Crystal, Space group, System, Method, Remark, Result
reaction Ta(Cp)* + H* → Ta* + CpH* on N-terminated ε-TaN(10-11), -, -, optB88-vdW//rev-vdW-DF2, this method puts whole depositions too far uphill, ΔE_rxn (species adsorbed separately) 1.96 eV
amorphous oxide of In and Ga in the atomic ratio 1:2, -, "O atom (bonded to 2 In and 1 Ga; 3.03 Å from the defect) at an O vacancy (charge 0; the missing O was bonded to 1 In and 2 Ga; nearest metals Ga at 1.6 Å, In at 1.7 Å, Ga at 1.9 Å, Ga at 3.0 Å and Ga at 3.4 Å)", r²SCAN, such values missed their lab check; a learned potential made the glass, oxygen-17 quadrupolar coupling C_Q 4.21 MHz; electric field gradient asymmetry parameter 0.24
"HCl-adsorbed Cu2O(111) (surface density 0.8 HCl nm⁻², no preadsorbed species)", -, 1.24 nm² slab cell, r²SCAN+rVV10, "a rebuilt layer, which a real surface needn't reach; its electronic state is in doubt", "E_vac(modified) − E_vac(unmodified), each relative to the potential deep in the slab 0.02 eV"
MgO, Fm-3m, "Hg on Mg's site, charge +2, spin 1, about Oh symmetry, nucleus: Hg with 6 O at 2.15 to 2.16 Å, part of the defect and with the most spin", r²SCAN on HSE06 geometries, the isotropic part lacks core polarization, A_iso(¹⁹⁹Hg) -1156 MHz; anisotropic ¹⁹⁹Hg hyperfine constant b (A∥ = a + 2b) 0.00 MHz